Computed values

## OH-terminated α-Al$_{2}$O$_{3}$(0001) with 15.3 bridging OH nm⁻², band of the rock of CH3 bonded to Si (mixed with the bend of OH bonded to two Al; the 2nd highest in wavenumber of 3 such; 2 modes per cell) at the reacting site after the step O-H* + SiMe3Cl → O-SiMe3* + HCl, cell area 1.4 nm²
r²SCAN+rVV10 results
remark: such values missed their lab check in r2SCAN+rVV10; the product may have lower forms
lowest harmonic normal-mode frequency within the band: 762 cm-1
harmonic wave number of the uppermost mode in the band: 766 cm-1

## otherwise hydrogen-terminated Si(111) surface, band of the bend of SiH bonded to three Si (6 modes per cell) at the reacting site after the step SiH2Cl2(g) → SiHCl2* + H* (at two neighbouring top atoms (bare Si and bare Si)), cell area 1.2 nm²
r²SCAN+rVV10 results
remark: the product may have lower forms
lowest harmonic normal-mode frequency within the band: 615 cm-1
harmonic wave number of the uppermost mode in the band: 647 cm-1

## bare α-quartz SiO2(0001), closed by siloxane bridges, band of the umbrella of CH3 bonded to C (mixed with the wag of CH2 bonded to C and N; 4 modes per cell) at the reacting site after the step Hf(NEtMe)4 → Hf(NEtMe)3* + NEtMe*, cell area 1.4 nm²
r²SCAN+rVV10 results
remark: such values missed their lab check in r2SCAN+rVV10; the product may have lower forms
lowest harmonic normal-mode frequency within the band: 1380 cm-1
harmonic wave number of the uppermost mode in the band: 1404 cm-1

## bare buckled-dimer Ge(100)-p(2×2) surface, band of the Hf-Cl stretch of Cl bonded to Hf (2 modes per cell) at the reacting site after the step HfCl4 → HfCl3* + Cl*, cell area 1.3 nm²
r²SCAN+rVV10 results
remark: the product may have lower forms
lowest harmonic normal-mode frequency within the band: 381 cm-1
harmonic wave number of the uppermost mode in the band: 397 cm-1
harmonic wavenumber for polarization perpendicular to the surface: 396 cm-1
harmonic vibrational frequency (E ∥ surface): 382 cm-1

## bare Ru(0001), band of the antisymmetric C-H stretch of CH3 bonded to Si (2 modes per cell) at the reacting site before the step Cl* + SiMe3* → SiMe3Cl (earlier: SiMe3Cl dissociates at its bond to Cl), 1.0 nm² cell
r²SCAN+rVV10 results
remark: such values missed their lab check in r2SCAN+rVV10
lowest harmonic normal-mode frequency within the band: 3084 cm-1
harmonic wave number of the uppermost mode in the band: 3109 cm-1

## (0001) face of beta-Si$_{3}$N$_{4}$ carrying 6.0 NH$_{2}$ sites and 6.0 NH sites per nm², band of the torsion of CH3 bonded to N (mixed with the torsion of CH3 bonded to C; 2 modes per cell) at the reacting site after the step N-H* + Hf(NEtMe)4 → N-Hf(NEtMe)3* + HNEtMe, cell area 1.5 nm²
r²SCAN+rVV10 results
remark: such values missed their lab check in r2SCAN+rVV10; the product may have lower forms; less sure, as it couples to atoms that were held
lowest harmonic normal-mode frequency within the band: 314 cm-1
harmonic wave number of the uppermost mode in the band: 326 cm-1
harmonic wavenumber for polarization perpendicular to the surface: 325 cm-1
harmonic vibrational frequency (E ∥ surface): 320 cm-1

## 4H-SiC(000$\bar{1}$) with one C–H bond at every outermost C atom, band of the bend of CH bonded to three Si (mixed with the antisymmetric Si-C stretch of CH bonded to three Si; 11 modes per cell), cell area 1.0 nm²
r²SCAN+rVV10 results
lowest harmonic normal-mode frequency within the band: 879 cm-1
harmonic wave number of the uppermost mode in the band: 909 cm-1

## AlN(10-10), with one NH2 on each top Al and one H on each top N, band of the bend of NH bonded to three Al (2 modes per cell) at the reacting site after the step N-H* + Hf(NEtMe)4 → N-Hf(NEtMe)3* + HNEtMe, 0.9 nm² cell
r²SCAN+rVV10 results
remark: noisy force constants; the product may have lower forms
lowest harmonic normal-mode frequency within the band: 1036 cm-1
harmonic wave number of the uppermost mode in the band: 1070 cm-1

## hydroxylated ($\bar{1}$11) surface of monoclinic HfO$_{2}$ with 2.3 terminal OH/nm² and 2.3 bridging OH/nm², band of the antisymmetric C-H stretch of CH3 bonded to O (6 modes per cell) at the reacting site after the step O-H* + Hf(OMe)4 → O-Hf(OMe)3* + MeOH, cell area 1.3 nm²
r²SCAN+rVV10 results
remark: such values missed their lab check in r2SCAN+rVV10; the product may have lower forms
lowest harmonic normal-mode frequency within the band: 3033 cm-1
harmonic wave number of the uppermost mode in the band: 3093 cm-1
harmonic wavenumber for polarization perpendicular to the surface: 3079 cm-1

## GaN(0001), with OH on three in four of the top Ga atoms and H2O on the rest, band of the torsion of OH bonded to Ga (the 2nd highest in wavenumber of 4 such; 2 modes per cell), 1.0 nm² cell
r²SCAN+rVV10 results
remark: the slab has an unscreened polarization field
lowest harmonic normal-mode frequency within the band: 521 cm-1
harmonic wave number of the uppermost mode in the band: 528 cm-1